Computed values

cyclo[CH2CH2CH2CHCH]* + * → cyclo[CH2CH2CHCHCH]* + H* over Ir(100) was studied in rev-vdW-DF2 (remark: this method missed its lab check), where its activation barrier relative to the adsorbed reactant equals 0.38 eV and its transition-state energy relative to the gas-phase reactant equals -1.47 eV.